Relaxed structures from a DFT study of P on In's site near the interface of Al2O3 on In-terminated InP(001)

They can include metastable forms and reference structures, such as a clean host or a free molecule. Learned potentials proposed many of the starting structures, and made any amorphous part.

A periodic cell (Al58H2In55O98P49), relaxed in r2SCAN:
262
Lattice="11.8136 0 0 0 11.8136 0 0.3338 0.4991 31.6408" pbc="T T T"
In 6.445 5.703 0.007
In 0.499 0.13 0.07
In 8.97 3.031 0.139
O 7.843 10.808 0.13
In 2.748 3.291 0.231
In 11.481 6.281 0.172
In 6.023 0.017 0.434
In 8.894 9.197 0.922
In 2.914 9.069 1
P 4.505 4.746 1.556
P 7.385 1.762 1.69
P 10.265 4.624 1.7
P 1.524 1.703 1.832
P 7.295 7.446 1.799
P 10.624 10.761 1.847
P 1.334 7.396 1.851
P 4.506 10.628 2.066
In 5.873 3.254 3.146
In 8.935 0.284 3.182
In 11.811 3.197 3.194
In 3.044 6.059 3.225
In 8.821 6.034 3.285
In 11.829 9.098 3.317
In 2.911 0.307 3.425
In 5.943 8.968 3.371
P 4.5 1.773 4.745
P 10.34 1.759 4.731
P 1.532 4.616 4.707
P 10.349 7.545 4.712
P 7.481 10.551 4.664
P 7.365 4.566 4.793
P 4.392 7.567 4.801
P 1.462 10.555 4.854
In 5.958 0.199 6.144
In 2.984 3.179 6.245
In 5.926 6.098 6.239
In 11.868 6.109 6.193
In 8.903 9.053 6.177
In 11.781 0.308 6.258
In 8.925 3.157 6.29
In 2.961 9.087 6.284
P 1.493 1.734 7.725
P 4.489 4.618 7.732
P 10.411 4.65 7.717
P 1.457 7.63 7.724
P 7.411 7.606 7.671
P 4.477 10.577 7.679
P 7.485 1.531 7.77
P 10.217 10.632 7.762
P 8.15 11.28 8.392
In 2.986 0.23 9.146
In 8.907 6.145 9.135
In 6.002 3.168 9.236
In 2.984 6.133 9.166
In 5.932 9.079 9.158
In 11.821 9.143 9.234
In 11.787 3.122 9.285
P 10.24 1.557 10.508
P 7.529 10.664 10.461
P 4.452 1.729 10.633
P 1.5 4.69 10.639
P 4.481 7.591 10.641
P 10.391 7.595 10.648
P 7.485 4.676 10.657
P 1.498 10.625 10.662
In 6.059 0.357 12.049
In 9.064 3.171 12.034
In 11.804 0.365 12.09
In 2.992 3.246 12.103
In 6.01 6.16 12.132
In 2.978 9.09 12.055
In 8.986 9.155 12.071
In 11.886 6.153 12.17
P 4.543 10.578 13.394
P 1.518 1.802 13.586
P 7.51 1.821 13.551
P 4.505 4.681 13.581
P 10.415 4.664 13.635
P 1.537 7.671 13.626
P 7.522 7.656 13.578
P 10.387 10.609 13.601
In 3.083 0.265 14.853
In 6.011 9.2 14.942
In 3.019 6.142 15.045
In 8.922 0.317 15.054
In 5.968 3.198 15.063
In 8.969 6.125 15.137
In 11.78 9.068 15.11
In 11.861 3.214 15.176
P 1.455 10.768 16.337
P 4.656 1.486 16.433
P 4.632 7.614 16.422
P 7.291 10.786 16.459
P 7.454 4.607 16.617
P 1.586 4.719 16.592
P 10.417 1.661 16.653
P 10.507 7.479 16.727
In 2.984 9.136 17.439
In 8.825 9.137 17.536
In 3.05 2.935 17.642
In 6.331 6.446 17.954
In 0.341 0.429 18.166
In 8.848 3 18.162
O 1.496 7.968 18.347
In 6.041 0.358 18.449
In 0.495 6.171 18.461
O 7.303 8.121 18.596
O 1.506 2.033 18.772
O 7.771 1.413 19.138
O 4.43 3.314 19.147
H 9.593 4.076 19.294
O 2.659 10.163 19.3
O 8.604 10.255 19.355
O 4.301 0.681 19.749
O 3.335 5.981 19.662
Al 1.298 9.01 19.736
O 5.613 10.247 19.803
O 0.672 4.591 19.905
Al 7.122 9.303 19.916
Al 4.567 4.822 19.988
O 6.04 5.83 19.956
O 11.4 9.342 19.983
O 11.523 11.789 20.091
Al 1.093 2.913 20.231
Al 10.08 10.661 20.319
Al 3.958 10.845 20.318
O 11.702 6.941 20.619
Al 4.351 2.229 20.736
Al 7.933 1.417 20.95
O 11.38 2.465 21.003
O 6.22 2.171 21.119
Al 3.043 6.798 21.139
O 2.237 8.325 21.089
O 2.565 2.922 21.221
O 9.499 0.45 21.331
Al 0.401 5.488 21.392
O 7.123 8.235 21.38
Al 6.162 6.714 21.531
Al 10.934 8.334 21.489
O 4.718 4.012 21.578
O 9.537 9.546 21.602
O 8.497 3.056 21.697
Al 11.344 0.794 21.792
O 3.154 10.639 21.984
Al 10.223 3.251 22.133
Al 6.657 3.67 22.119
O 2.068 5.638 22.131
O 4.498 6.897 22.133
O 7.268 11.948 22.131
O 4.238 1.166 22.337
O 10.879 4.883 22.398
O 1.207 0.896 22.545
O 6.875 5.436 22.547
Al 3.024 4.062 22.585
O 9.826 7.382 22.626
Al 2.127 9.246 22.62
Al 8.435 8.566 22.675
O 0.307 9.051 22.671
Al 5.914 1.061 22.804
Al 8.914 11.514 23.006
Al 2.821 12.123 22.993
O 10.809 11.461 23.209
O 10.931 2.293 23.45
O 6.45 2.669 23.569
Al 10.193 6.015 23.645
O 1.567 3.711 23.761
O 2.846 8.09 23.784
O 4.105 4.729 23.87
O 8.503 9.979 23.858
Al 0.988 2.025 23.956
Al 3.776 6.547 23.972
O 7.569 7.701 24.019
Al 11.733 10.214 23.975
O 8.767 1.107 24.158
Al 7.164 6.014 24.247
O 1.749 10.323 24.234
O 8.875 5.187 24.445
O 2.745 1.213 24.543
O 6.091 0.425 24.58
O 11.668 6.348 24.594
Al 7.263 1.733 24.802
Al 1.131 5.088 24.867
O 5.276 6.838 24.852
Al 10.232 1.633 25.102
Al 2.361 8.963 25.25
Al 8.134 8.952 25.287
O 12.018 1.412 25.414
Al 4.987 4.525 25.385
O 6.724 4.752 25.417
O 2.566 5.94 25.384
O 10.954 9.556 25.41
O 6.323 9.562 25.582
O 9.404 7.584 25.757
Al 8.455 4.125 25.898
Al 11.323 7.755 25.873
O 10.153 3.312 25.981
Al 5.373 8.158 26.047
Al 3.648 1.375 26.061
O 4.569 2.94 26.131
Al 6.039 11.237 26.051
O 7.762 2.493 26.252
O 1.205 8.305 26.383
O 3.694 8.735 26.364
O 9.687 0.461 26.499
O 0.998 4.265 26.452
O 4.524 11.793 26.743
O 8.551 9.719 26.897
Al 10.229 10.511 26.883
Al 0.716 0.961 26.998
O 4.464 5.306 27.005
Al 2.583 5.071 27.141
Al 11.369 3.581 27.245
O 11.061 6.524 27.2
Al 9.296 6.637 27.238
O 6.528 7.448 27.245
O 12.031 11.158 27.238
O 2.355 1.426 27.311
O 8.609 5.042 27.44
O 6.895 12.076 27.407
Al 8.381 1.281 27.598
Al 2.566 8.07 27.748
Al 4.783 3.626 27.893
O 11.507 1.984 28.049
O 1.897 6.409 28.109
Al 5.523 6.314 28.262
Al 7.63 8.854 28.254
O 3.041 3.779 28.373
O 10.78 9.416 28.421
O 4.125 7.529 28.545
Al 5.353 12.144 28.532
O 4.858 2.055 28.624
O 6.128 4.614 28.644
Al 12.057 6.125 28.561
O 6.059 9.679 28.628
O 8.814 7.467 28.66
O 8.541 2.673 28.765
O 11.642 4.421 28.826
Al 0.385 10.35 28.77
Al 3.039 1.907 28.941
Al 7.857 4.251 28.909
O 1.976 9.507 28.855
O 9.18 12.119 29.054
O 3.656 11.931 29.34
Al 10.637 1.21 29.419
Al 5.147 8.543 29.572
Al 9.984 8.391 29.681
O 11.458 7.112 29.811
O 8.45 9.535 29.766
O 6.098 7.082 29.93
O 11.775 11.699 29.895
Al 2.996 10.487 29.973
Al 8.012 11.198 30.008
O 6.414 12.017 30.022
O 1.722 2.146 30.154
Al 0.547 3.485 30.179
O 8.106 4.83 30.615
O 10.894 2.469 30.73
O 4.149 9.361 30.72
H 4.277 2.98 30.885
O 1.261 4.728 31.206
O 10.331 8.412 31.439
O 2.087 10.821 31.433

A periodic cell (Al58H2In55O98P49), relaxed in r2SCAN:
262
Lattice="11.8136 0 0 0 11.8136 0 0.3338 0.4991 31.6408" pbc="T T T"
In 6.467 5.731 0.008
In 0.532 0.157 0.076
O 7.909 10.872 0.105
In 9.006 3.079 0.151
In 2.778 3.327 0.221
In 11.512 6.323 0.167
In 6.081 0.062 0.424
In 8.942 9.258 0.908
In 2.952 9.108 1.014
P 4.534 4.774 1.558
P 7.427 1.804 1.699
P 10.303 4.685 1.712
P 1.589 1.734 1.84
P 7.334 7.514 1.77
P 1.365 7.431 1.855
P 10.667 10.808 1.858
P 4.576 10.66 2.046
In 8.993 0.347 3.193
In 0.044 3.233 3.179
In 5.924 3.305 3.151
In 3.082 6.098 3.226
In 8.878 6.155 3.278
In 0.07 9.148 3.322
In 3.036 0.367 3.418
In 5.991 9.003 3.38
P 10.392 1.817 4.731
P 1.57 4.652 4.704
P 7.392 4.694 4.74
P 7.528 10.6 4.673
P 4.622 1.801 4.798
P 4.432 7.604 4.803
P 10.374 7.669 4.769
P 1.593 10.583 4.796
In 6.058 0.191 6.231
In 0.072 0.298 6.169
In 3.046 3.218 6.228
In 8.91 3.261 6.205
In 0.095 6.171 6.175
In 5.963 6.16 6.259
In 3.027 9.127 6.301
In 8.889 9.157 6.268
P 1.562 1.736 7.677
P 4.521 4.65 7.734
P 10.417 4.717 7.669
P 1.491 7.665 7.722
P 7.417 7.669 7.722
P 4.548 10.582 7.729
P 7.607 1.661 7.776
P 10.341 10.761 7.761
P 9.676 1.008 8.4
In 3.033 0.26 9.148
In 11.889 3.221 9.142
In 8.942 6.19 9.138
In 5.985 3.154 9.241
In 3.009 6.159 9.166
In 11.803 9.129 9.232
In 6.038 9.178 9.298
P 10.316 1.62 10.468
P 7.614 10.719 10.505
P 1.517 4.7 10.641
P 7.451 4.713 10.618
P 4.499 7.605 10.638
P 1.534 10.585 10.622
P 4.492 1.686 10.677
P 10.358 7.629 10.691
In 8.858 3.155 12.045
In 6.047 11.952 12.041
In 2.978 3.191 12.084
In 2.962 9.037 12.072
In 8.779 9.13 12.066
In 11.789 11.953 12.107
In 5.962 6.144 12.151
In 11.838 6.133 12.152
P 1.426 1.752 13.516
P 4.452 10.529 13.465
P 7.428 1.72 13.551
P 4.464 4.633 13.579
P 10.369 4.582 13.577
P 1.497 7.622 13.626
P 7.477 7.573 13.642
P 10.299 10.509 13.608
In 2.985 0.234 14.856
In 2.987 6.101 15.045
In 5.963 9.15 14.964
In 8.908 0.288 15.058
In 5.923 3.143 15.059
In 8.929 6.033 15.137
In 11.74 9.013 15.113
In 11.817 3.165 15.154
P 4.593 1.442 16.421
P 4.591 7.565 16.441
P 1.391 10.726 16.353
P 7.267 10.752 16.457
P 7.407 4.546 16.626
P 1.54 4.675 16.575
P 10.39 1.631 16.658
P 10.466 7.412 16.719
In 2.951 9.107 17.435
In 8.801 9.096 17.531
In 3.022 2.913 17.645
In 6.308 6.411 17.955
In 0.315 0.405 18.177
In 8.817 2.969 18.164
O 1.467 7.934 18.345
In 6.017 0.323 18.442
In 0.451 6.145 18.447
O 7.277 8.09 18.595
O 1.484 2.009 18.778
O 7.744 1.381 19.139
O 4.41 3.292 19.144
H 9.578 4.046 19.284
O 2.638 10.135 19.295
O 8.589 10.222 19.35
O 4.285 0.658 19.747
O 3.332 5.965 19.658
Al 1.276 8.979 19.733
O 5.594 10.222 19.799
O 0.658 4.577 19.901
Al 7.104 9.277 19.912
Al 4.554 4.799 19.987
O 6.033 5.8 19.96
O 11.38 9.324 19.977
O 11.507 11.769 20.103
Al 1.077 2.898 20.233
Al 10.061 10.643 20.319
Al 3.937 10.822 20.313
O 11.686 6.929 20.619
Al 4.335 2.207 20.737
Al 7.912 1.399 20.951
O 11.364 2.45 21.002
O 6.203 2.158 21.12
Al 3.034 6.781 21.134
O 2.222 8.305 21.086
O 2.55 2.909 21.221
O 9.48 0.435 21.329
Al 0.39 5.476 21.388
O 7.112 8.217 21.38
Al 6.15 6.696 21.529
Al 10.919 8.321 21.49
O 4.703 3.997 21.579
O 9.524 9.532 21.603
O 8.482 3.043 21.693
Al 11.329 0.781 21.794
O 3.138 10.623 21.978
Al 10.208 3.24 22.131
Al 6.643 3.658 22.118
O 2.057 5.624 22.126
O 4.487 6.886 22.13
O 7.251 11.936 22.137
O 4.223 1.148 22.339
O 10.869 4.871 22.395
O 1.195 0.884 22.548
O 6.865 5.424 22.55
Al 3.016 4.052 22.585
O 9.815 7.371 22.629
Al 2.115 9.231 22.614
Al 8.422 8.556 22.677
O 0.295 9.043 22.668
Al 5.898 1.051 22.809
Al 8.899 11.508 23.009
Al 2.806 12.103 22.998
O 10.795 11.454 23.21
O 10.921 2.287 23.449
O 6.434 2.662 23.569
Al 10.189 6.004 23.644
O 1.561 3.704 23.763
O 2.836 8.083 23.782
O 4.097 4.724 23.869
O 8.494 9.972 23.858
Al 0.981 2.019 23.954
Al 3.769 6.541 23.97
O 7.561 7.694 24.023
Al 11.724 10.21 23.972
O 8.757 1.106 24.155
Al 7.16 6.007 24.247
O 1.743 10.319 24.227
O 8.87 5.181 24.446
O 2.739 1.204 24.545
O 6.083 0.422 24.585
O 11.663 6.342 24.593
Al 7.255 1.733 24.802
Al 1.127 5.083 24.868
O 5.267 6.832 24.853
Al 10.226 1.631 25.099
Al 2.357 8.96 25.248
Al 8.129 8.948 25.29
O 12.013 1.414 25.415
Al 4.981 4.527 25.385
O 6.719 4.749 25.42
O 2.562 5.936 25.385
O 10.951 9.555 25.41
O 6.319 9.559 25.583
O 9.399 7.583 25.758
Al 8.452 4.125 25.901
Al 11.318 7.753 25.871
O 10.15 3.312 25.984
Al 5.369 8.155 26.046
Al 3.648 1.372 26.06
O 4.565 2.941 26.132
Al 6.039 11.234 26.057
O 7.76 2.493 26.25
O 1.201 8.305 26.382
O 3.69 8.734 26.362
O 9.685 0.461 26.489
O 0.996 4.265 26.454
O 4.526 11.795 26.749
O 8.549 9.721 26.897
Al 10.229 10.515 26.883
Al 0.716 0.965 26.997
O 4.462 5.307 27.008
Al 2.581 5.072 27.142
Al 11.367 3.582 27.246
O 11.057 6.525 27.2
Al 9.292 6.64 27.242
O 6.527 7.449 27.244
O 12.031 11.163 27.239
O 2.356 1.425 27.312
O 8.607 5.045 27.442
O 6.9 12.077 27.408
Al 8.386 1.286 27.593
Al 2.564 8.073 27.749
Al 4.783 3.629 27.895
O 11.511 1.987 28.051
O 1.895 6.412 28.109
Al 5.523 6.317 28.264
Al 7.628 8.86 28.255
O 3.04 3.779 28.374
O 10.781 9.425 28.422
O 4.124 7.533 28.546
Al 5.358 12.146 28.534
O 4.862 2.057 28.627
O 6.127 4.618 28.649
Al 12.055 6.128 28.56
O 6.055 9.684 28.622
O 8.814 7.475 28.664
O 8.536 2.676 28.765
O 11.646 4.424 28.827
Al 0.384 10.36 28.775
Al 3.043 1.906 28.94
Al 7.858 4.255 28.913
O 1.974 9.512 28.86
O 9.201 12.125 29.036
O 3.661 11.933 29.342
Al 10.649 1.219 29.429
Al 5.147 8.549 29.571
Al 9.987 8.403 29.679
O 11.447 7.108 29.81
O 8.447 9.544 29.769
O 6.102 7.091 29.93
O 11.788 11.709 29.905
Al 2.999 10.491 29.977
Al 8.033 11.215 29.995
O 6.429 12.022 30.02
O 1.732 2.151 30.159
Al 0.565 3.498 30.179
O 8.121 4.848 30.614
O 10.909 2.488 30.736
O 4.152 9.365 30.723
H 4.302 3.023 30.867
O 1.283 4.745 31.198
O 10.376 8.468 31.429
O 2.107 10.839 31.444

A periodic cell (Al58H2In55O98P49, charge +1, net moment 1 μB), relaxed in r2SCAN:
262
Lattice="11.8136 0 0 0 11.8136 0 0.3338 0.4991 31.6408" pbc="T T T"
In 6.478 5.722 0.008
In 0.535 0.154 0.068
In 9.017 3.073 0.147
O 7.908 10.855 0.108
In 2.772 3.307 0.215
In 11.523 6.302 0.165
In 6.094 0.065 0.418
In 8.944 9.24 0.9
In 2.97 9.109 1.014
P 4.547 4.757 1.559
P 7.45 1.795 1.708
P 10.305 4.676 1.73
P 1.578 1.724 1.846
P 1.378 7.425 1.846
P 7.36 7.484 1.804
P 10.666 10.795 1.859
P 4.605 10.655 2.051
In 5.944 3.299 3.146
In 9.008 0.336 3.202
In 11.844 3.214 3.19
In 3.094 6.091 3.206
In 8.888 6.121 3.326
In 0.065 9.123 3.306
In 3.046 0.357 3.395
In 6.033 9.012 3.384
P 1.567 4.646 4.681
P 7.557 10.616 4.722
P 4.619 1.804 4.781
P 10.407 1.777 4.782
P 7.421 4.619 4.805
P 4.466 7.596 4.778
P 10.384 7.671 4.807
P 1.607 10.558 4.762
In 6.024 0.199 6.217
In 0.16 0.284 6.16
In 3.06 3.244 6.194
In 0.09 6.124 6.167
In 5.995 6.172 6.238
In 8.92 3.164 6.3
In 3.023 9.084 6.252
In 8.971 9.231 6.325
P 1.617 1.747 7.654
P 4.48 4.725 7.696
P 10.382 4.694 7.695
P 1.54 7.588 7.681
P 7.471 7.692 7.704
P 4.487 10.599 7.68
P 7.442 1.647 7.898
P 10.562 10.794 7.869
In 11.752 3.049 9.075
In 5.954 9.145 9.14
In 3.037 0.268 9.171
In 5.891 3.257 9.193
In 2.962 6.112 9.19
In 8.931 6.197 9.172
In 0.142 9.083 9.166
P 10.449 0.564 9.508
P 8.341 0.916 9.832
P 1.391 4.617 10.593
P 7.44 4.711 10.609
P 4.512 7.601 10.624
P 10.405 7.672 10.635
P 1.601 10.553 10.636
P 7.43 10.787 10.562
P 4.449 1.764 10.671
In 8.877 3.102 11.964
In 11.757 11.932 11.998
In 2.907 3.224 12.089
In 11.808 6.118 12.14
In 2.991 9.016 12.094
In 8.909 9.169 12.058
In 5.9 0.295 12.176
In 5.977 6.15 12.152
P 1.357 1.752 13.471
P 4.421 10.536 13.504
P 7.436 1.776 13.576
P 10.327 4.593 13.556
P 4.438 4.662 13.557
P 1.483 7.613 13.603
P 7.477 7.655 13.578
P 10.309 10.582 13.611
In 2.927 0.271 14.855
In 5.977 9.187 14.984
In 8.89 0.327 15.092
In 5.894 3.197 15.073
In 11.788 3.191 15.137
In 2.975 6.12 15.053
In 8.92 6.086 15.111
In 11.745 9.025 15.102
P 4.58 1.456 16.398
P 4.591 7.588 16.43
P 1.373 10.739 16.355
P 7.275 10.771 16.476
P 7.402 4.594 16.606
P 1.534 4.677 16.565
P 10.387 1.663 16.668
P 10.47 7.433 16.701
In 2.952 9.13 17.435
In 8.815 9.113 17.548
In 3.019 2.92 17.65
In 6.301 6.438 17.962
In 0.303 0.417 18.191
In 8.805 2.999 18.171
O 1.466 7.953 18.333
In 6.015 0.338 18.459
In 0.49 6.145 18.465
O 7.277 8.113 18.593
O 1.481 2.016 18.776
O 7.747 1.4 19.134
O 4.412 3.302 19.137
H 9.551 4.101 19.276
O 2.638 10.148 19.29
O 8.59 10.241 19.355
O 4.278 0.671 19.738
O 3.321 5.97 19.652
Al 1.275 8.99 19.732
O 5.596 10.241 19.796
O 0.663 4.577 19.904
Al 7.106 9.293 19.921
Al 4.55 4.807 19.985
O 6.025 5.815 19.955
O 11.377 9.328 19.97
O 11.511 11.774 20.111
Al 1.078 2.897 20.239
Al 10.063 10.652 20.329
Al 3.935 10.834 20.314
O 11.695 6.931 20.611
Al 4.336 2.215 20.741
Al 7.915 1.405 20.954
O 11.359 2.456 20.996
O 6.204 2.162 21.115
Al 3.034 6.786 21.135
O 2.225 8.312 21.079
O 2.554 2.912 21.221
O 9.481 0.44 21.332
Al 0.393 5.479 21.392
O 7.111 8.224 21.38
Al 6.151 6.703 21.532
Al 10.92 8.323 21.486
O 4.703 4.001 21.573
O 9.524 9.532 21.601
O 8.483 3.047 21.689
Al 11.326 0.795 21.813
O 3.139 10.625 21.974
Al 10.209 3.245 22.131
Al 6.645 3.66 22.117
O 2.059 5.627 22.125
O 4.487 6.889 22.128
O 7.251 11.937 22.134
O 4.226 1.144 22.333
O 10.872 4.874 22.397
O 1.199 0.889 22.548
O 6.867 5.426 22.545
Al 3.017 4.056 22.587
O 9.819 7.371 22.624
Al 2.117 9.233 22.613
Al 8.426 8.557 22.679
O 0.297 9.046 22.663
Al 5.899 1.049 22.813
Al 8.897 11.51 23.014
Al 2.808 12.102 23
O 10.794 11.453 23.213
O 10.925 2.277 23.438
O 6.436 2.662 23.566
Al 10.193 6.009 23.648
O 1.562 3.707 23.762
O 2.838 8.083 23.781
O 4.101 4.726 23.867
O 8.496 9.971 23.86
Al 0.992 2.021 23.958
Al 3.771 6.543 23.972
O 7.564 7.693 24.022
Al 11.727 10.209 23.971
O 8.756 1.11 24.156
Al 7.168 6.004 24.244
O 1.748 10.321 24.223
O 8.875 5.178 24.442
O 2.745 1.207 24.544
O 6.085 0.423 24.586
O 11.67 6.345 24.593
Al 7.254 1.737 24.805
Al 1.132 5.086 24.871
O 5.27 6.828 24.856
Al 10.23 1.628 25.097
Al 2.363 8.962 25.248
Al 8.135 8.947 25.293
O 12.018 1.417 25.415
Al 4.985 4.535 25.386
O 6.725 4.748 25.418
O 2.569 5.935 25.387
O 10.957 9.554 25.41
O 6.326 9.557 25.587
O 9.405 7.58 25.756
Al 8.457 4.123 25.899
Al 11.326 7.755 25.872
O 10.155 3.309 25.979
Al 5.376 8.152 26.048
Al 3.654 1.375 26.06
O 4.568 2.946 26.134
Al 6.044 11.233 26.058
O 7.763 2.493 26.256
O 1.209 8.307 26.385
O 3.697 8.734 26.362
O 9.691 0.46 26.489
O 1.002 4.266 26.457
O 4.532 11.797 26.751
O 8.558 9.716 26.902
Al 10.235 10.513 26.884
Al 0.721 0.964 26.997
O 4.47 5.31 27.015
Al 2.588 5.072 27.145
Al 11.371 3.58 27.244
O 11.065 6.525 27.199
Al 9.299 6.637 27.24
O 6.534 7.449 27.25
O 12.035 11.163 27.241
O 2.361 1.426 27.312
O 8.616 5.041 27.441
O 6.906 12.075 27.41
Al 8.392 1.282 27.592
Al 2.573 8.074 27.751
Al 4.791 3.631 27.896
O 11.518 1.987 28.055
O 1.904 6.413 28.112
Al 5.53 6.316 28.268
Al 7.64 8.853 28.259
O 3.048 3.779 28.38
O 10.791 9.419 28.426
Al 5.365 12.149 28.533
O 4.869 2.06 28.629
Al 12.063 6.126 28.555
O 4.134 7.537 28.552
O 6.076 9.685 28.638
O 6.138 4.617 28.653
O 8.824 7.467 28.666
O 8.557 2.671 28.77
O 11.652 4.423 28.826
Al 0.392 10.359 28.775
Al 3.051 1.906 28.937
Al 7.87 4.25 28.911
O 1.982 9.513 28.866
O 9.204 12.115 29.036
O 3.669 11.936 29.345
Al 10.647 1.218 29.425
Al 5.158 8.55 29.576
Al 10 8.393 29.681
O 11.454 7.097 29.813
O 8.462 9.532 29.781
O 6.109 7.089 29.94
O 11.793 11.71 29.906
Al 3.007 10.493 29.979
Al 8.035 11.202 29.992
O 6.438 12.027 30.02
O 1.748 2.157 30.169
Al 0.569 3.496 30.174
O 8.13 4.84 30.618
O 10.919 2.482 30.74
O 4.163 9.369 30.727
H 4.322 3.007 30.891
O 1.28 4.739 31.209
O 10.388 8.451 31.436
O 2.124 10.845 31.454
